First-principles data

Crystal & Symmetry & Case & Theory & Remark & Result \\
\hline
β-Ga$_{2}$O$_{3}$ & - & $\mathrm{Zn_{Ga}}$, 4-fold O-coordinated Ga site, mean distance 1.84 Å, total magnetic moment 1 μB for q = 0 and 0 μB for q = -1, metastable configuration for q = -1 & DFT-HSE06 & such values missed their lab check & luminescence band width at 0 K for capture of an electron by the defect with charge 0 0.57 eV \\
glassy GeSe$_{2}$ & - & reaction Se-Se + CH3OH → Se-OCH3 + H-Se of one molecule with one Se-Se bond, chosen typical bond 2.35 Å, attacked Se 1×Se + 1×Ge, leaving Se 1×Se + 1×Ge at 97° to the bond & rev-vdW-DF2 on r2SCAN+rVV10 geometries & barely checked against measurements; a learned potential made the glass; probably about 0.2 eV too low, to judge by coupled cluster on molecules; includes a lasting rearrangement of the glass & E$_{TS}$ (vs. free gas + empty glass) 1.92 eV \\
zinc-blende BN & - & $\mathrm{H_{i}}$–$\mathrm{Si_{B}}$, charge +1, spin 1/2, about C3v symmetry, nucleus: N with 3 B at 1.56 to 1.59 Å and 1 Si at 1.70 Å, 1.97 Å from the atom with the most spin, mean of 3 alike & r2SCAN on HSE06 geometries & this charge is never the stable one; in a test radical the isotropic part was over 25% off the all-electron value & a$_{iso}$(¹⁴N) 16.0 MHz; axial part b of the ¹⁴N hyperfine interaction (A∥ = a$_{iso}$ + 2b) 3.53 MHz \\
MgO & - & $\mathrm{Sc_{Mg}}$–$\mathrm{F_{O}}$, charge-state-specific ground-state geometry & DD-r2SCAN & the pair may not be bound; not checked against measurements & (+/2+) defect level above the top of the valence band 6.59 eV; pressure dependence of the (+2/+1) level above E$_{V}$, d(E$_{T}$ − E$_{V}$)/dP -1 meV/GPa; pressure coefficient of the depth of the (+2/+1) charge transition level below the conduction band edge 65 meV/GPa \\
ZnO & - & $\mathrm{N_{O}}$–$\mathrm{N_{O}}$, charge -1, Cs symmetry, atom: the defect's N with the longer distance to its nearest Zn, with 4 Zn as neighbours & DFT-r2SCAN & - & Einstein wavenumber ν̃_E in the stiffest direction with the remaining atoms held fixed 567 1/cm; Einstein wavenumber along the intermediate principal axis (all other atoms fixed) 545 1/cm; lowest vibrational wavenumber from the single-atom partial Hessian (all other atoms frozen) 522 1/cm \\
WSe2 & - & recoiling W atom, 2H polytype, bonded to 6 Se, 150-atom cell at 0 K, at r2SCAN+rVV10's lattice, kicked along [-0.32 1 -0.68 -0.47], 16° from pointing at a bonded neighbour, on a line that passes 0.7 Å from the Se atom 2.4 Å ahead, one trajectory after a recoil of 29.7 eV & r2SCAN molecular dynamics & - & ΔE$_{pot}$ at 9.15 fs (relative to the pristine crystal) 3.40 eV; ΔE$_{pot}$ at 13.53 fs (relative to the pristine crystal) 7.34 eV; ΔE$_{pot}$ at 18.46 fs (relative to the pristine crystal) 10.98 eV; ΔE$_{pot}$ at 28.35 fs (relative to the pristine crystal) 8.33 eV; ΔE$_{pot}$ at 41.4 fs (relative to the pristine crystal) 9.34 eV; ΔE$_{pot}$ at 62.58 fs (relative to the pristine crystal) 13.95 eV \\
gas-phase reaction MoO2Br2 + SiCl(OSiH3)3 → MoO(OSi(OSiH3)3)Br2Cl & - & second reactant: a molecular model of a chloride; surface modeled: silica & transition-state theory with Eckart tunneling on ωB97M-V//ωB97X-D3(BJ) & not checked against measurements; another of the model's groups binds in the highest saddle, which may lie too low & log10 of the reaction efficiency k/k$_{coll}$ at 100 °C in the high-pressure limit -19.5; log10 of the reaction efficiency k/k$_{coll}$ at 200 °C in the high-pressure limit -17.1; log10 of the reaction efficiency k/k$_{coll}$ at 300 °C in the high-pressure limit -15.4; log10 of the reaction efficiency k/k$_{coll}$ at 400 °C in the high-pressure limit -14.3 \\
4H-SiC & - & $\mathrm{P_{Si}}$–$\mathrm{Be_{Si}}$, 4H polytype, charge 0, spin 1/2, on the hexagonal site of Si and the quasi-cubic site of Si, about C1 symmetry, nucleus: Si with 4 C at 1.86 to 1.90 Å, 1.86 Å from the atom with the most spin, the highest in isotropic coupling's size of 3 such & DFT-HSE06 & the isotropic part lacks core polarization & ²⁹Si principal hyperfine coupling constant (smallest in magnitude) 26.5 MHz; ²⁹Si principal hyperfine coupling constant (intermediate in magnitude) 28.8 MHz; ²⁹Si A-tensor eigenvalue of greatest magnitude 30.6 MHz \\
ZnS & F-43m & S vacancy at the intrinsic stacking fault on (111), charge 0 & DFT-r2SCAN & - & ΔV$_{rel}$ at a site remote from the fault plane -19.3 Å³ \\
α-AlF$_{3}$(01-12), five-coordinated site & - & reaction Al* + 3 F* + 3 H2O(g) → Al vacancy + Al(OH)3(g) + 3 HF(g) at a top Al atom (originally bonded to 5 F), lateral cell area of 1.92 nm² & RPBE//r2SCAN+rVV10 & r2SCAN+rVV10 missed its lab check on which materials etch & overall reaction energy per atom removed 4.71 eV \\
TiN & Fm-3m & ordered alloy formed by replacing 1 out of every 8 Ti atoms with Sc, neutral Ti7ScN8 cell of symmetry Fm-3m, in tension along [100], other stresses relaxed & DFT-r2SCAN & - & E$_{strain}$ at tensile strain ε = 15% 205.4 meV per atom; E$_{strain}$ at tensile strain ε = 17.5% 252.9 meV per atom; E$_{strain}$ at tensile strain ε = 20% 298.9 meV per atom \\
interfacial F in the Cu(111)/Al$_{2}$O$_{3}$(0001) coincidence interface (alpha polymorph of Al$_{2}$O$_{3}$, Al-terminated) & - & substituting for Cu 0.5 Å from the interface plane, one solute atom per 0.72 nm², matched at 13:4 surface cells, rotated by 13.9°, Al$_{2}$O$_{3}$ strained by -4.2% and -4.2% & DFT-r2SCAN & not checked against measurements; an idealized interface, with no sites tried inside the Al2O3; the cell's two interfaces act on each other across the thin layer; the solute relaxes over 1 Å off that site & E$_{seg}$ relative to a substitutional site in bulk Cu (negative if bound) -2.35 eV \\
trigonal Ta$_{2}$N & P-3m1 & free-standing (01-11) slab, 0.47 nm thick,, 6 atomic planes, Ta termination top and bottom, bulk-truncated d$_{12}$(Ta–N) = 0.18 Å, 300 K, I ∥ [11-2-3] & DFT-r2SCAN & not checked against measurements & Sharvin conductance per unit width 4.64 G₀/nm; ballistic conductance normalised to cross-sectional area 0.769 ×10¹⁵ S/m²; Sharvin conductance per unit area relative to the bulk value 0.886; conductivity relative to bulk at the same constant relaxation time 0.465 \\
Al(acac)(CH$_{3}$)$_{2}$* → Al(acac)(CH$_{3}$)* + CH$_{3}$* on Ru(10-11) & - & acac: acetylacetonate & RPBE//rev-vdW-DF2 & - & activation energy (E$_{a}$) relative to the adsorbed reactant state 0.11 eV; apparent activation barrier, referenced to the gas-phase reactant -0.30 eV \\
zircon-type ZrSiO$_{4}$ & - & $\mathrm{Y_{Zr}}$–$\mathrm{N_{O}}$, charge-state-specific ground-state geometry & DFT-HSE06 & the pair may not be bound; the supercell may bias an open shell's anisotropy; not checked against measurements & ∂E^f/∂ε$_{biax}$, (001) plane, tensile ε > 0, q = -1, E$_{F}$ = VBM -199 meV/%; strain derivative of the defect formation energy for uniaxial stress along [100] (tensile strain positive), charge state -1, E$_{F}$ at the VBM, minimum over defect orientations -118 meV/%; formation energy change per unit tensile strain under [100] uniaxial stress, highest value over orientations, q = -1, E$_{F}$ at the valence band maximum -73 meV/% \\
monoclinic (P21/c) ZrO$_{2}$ with La on 3.12% of cation sites and Cl on 1.56% of anion sites & - & zero stress, one Zr$_{31}$LaO$_{63}$Cl special quasirandom structure (SQS) & HSE06 on r2SCAN+rVV10 geometries & not checked against measurements & energy relative to the polar orthorhombic Pca2_1 phase -56.0 meV per formula unit \\
cubic BAs & - & $\mathrm{K_{B}}$ & DD-RSH-CAM & not converged with the cell's size; a charge may not be stable & (+/2+) defect level above the top of the valence band 0.03 eV; (+/2+) defect level below the bottom of the conduction band 1.76 eV \\
adsorbate-free In$_{2}$O$_{3}$(111) in the bixbyite structure & - & surface O atom (bonded to 3 In, and to Si of the adsorbate; 0.2 Å above the adsorbate-free surface's top heavy atom) beside reacted SiF4 (split into F3Si (on O) and F (on In)), coverage 0.56 × 10¹⁴ cm⁻² & r2SCAN+rVV10 & other products may be lower & length of the shortest oxygen–indium bond 2.33 angstrom; O-In bond length (max) 2.41 angstrom; surface–adsorbate O–Si bond length 1.61 angstrom \\
the aqueous cleavage of the Si-N bond of Si(NH2)(OH)2-NHSiH3 (a cluster model of silicon nitride) by two HF & - & 3 further explicit waters, etchant at 1 mol/L, its parts already together, associative path & ωB97M-V/SMD//B3LYP-D4 & this method missed its lab check & complexation free energy at 25 °C (reactant complex minus separated reactants) -10.8 kJ/mol; Gibbs energy of activation for TS1 measured from the separated reactants (Si-F formation and H transfer, 25 °C) 4.9 kJ/mol; Gibbs free energy at 25 °C of adduct intermediate Int1 referenced to the infinitely separated reactants -44.3 kJ/mol; Gibbs free energy of TS2 (2 H transfers) relative to the separated reactants at 25 °C -14.6 kJ/mol; G(INT2, adduct) − G(separated reactants) at 25 °C -55.5 kJ/mol; relative Gibbs energy of the post-reaction complex (25 °C, separated reactants as zero) -96.0 kJ/mol \\
HI on Ni/Si-terminated NiSi(111) with 13.0 preadsorbed O atoms/nm² & - & simulation cell of 1.16 nm² in the surface plane & rev-vdW-DF2 & the surface itself rearranges; the layer rearranges into a lower form than its reference; the layer has a lower arrangement that the search missed; may include a further rebuilding of the surface & net charge of the adsorbed species by Bader analysis 0.18 e; ΔΦ$_{ads}$ -0.53 eV; upper end of the adsorbate's harmonic vibrational spectrum 2149 1/cm \\
hexagonal La$_{2}$O$_{3}$ & - & $\mathrm{Zr_{La}}$–$\mathrm{Ge_{La}}$, charge +2, atom: Ge with 4 O at 1.76 to 1.81 Å, part of the defect & HSE06 ΔSCF on r2SCAN geometries & such values missed their lab check & Ge 2p core-level binding energy shift relative to substitutional Ge on the La site in charge state +1 0.02 eV \\
fluorinated monoclinic ZrO$_{2}$(-111) surface at a F coverage of 18.0 nm⁻² & - & reaction Zr* + 4 F* + 4 HCl(g) → Zr vacancy + ZrCl4(g) + 4 HF(g) at a top Zr atom (originally bonded to 6 F; already out on the surface, 6.4 Å from its lattice site), for a reconstructed variant of the surface, lateral cell area 1.33 nm² & RPBE//r2SCAN+rVV10 & r2SCAN+rVV10 missed its lab check on which materials etch; the surface has many rebuilt forms, and lower ones may exist; the surface is metastable, as it has a lower form & overall reaction energy per atom removed 1.87 eV \\
rearranged form of amorphous SiO2 with F & - & one impact of a neutral 50 eV Ar atom, incident along the normal, aimed at a point 0.1 Å from the highest Si atom, on a line that passes 0.89 Å from F 0.8 Å above the top and 0.10 Å from Si 0.4 Å below the top, slab at 0 K, at the moment of the greatest force on the projectile & DFT-r2SCAN & not checked against measurements; one trajectory, not a mean; a learned potential made the glass & potential energy change ΔE$_{pot}$ from the resting slab and far-off projectile 15.69 eV \\
aqueous cleavage of the Sn-O bond of Sn(CH3)2(OH)-OSn(OH)2CH3 (a cluster model of a tin-oxo resist) by H2O2 (keeping its O-O bond) & - & microsolvated by 3 extra waters, 1 mol/L etchant, metal binds the entering ligand first & LC-ωPBE-D3(BJ)/SMD//B3LYP-D4 & this method missed its lab check; rough, as its top isn't a saddle; the metal has fewer neighbors than in many solids, so may react far more easily than its film; the metal may hold too few waters; ωB97M-V's barriers on metals are below measured ones; forms with a further bridge, which can be much lower, were left out & maximum Gibbs energy rise from the reactants or any minimum to a later transition state at 25 °C 20.0 kJ/mol; log10 of the reaction rate per bond in 1/s from the Eyring equation at 25 °C with 1 M etchant 9.3 \\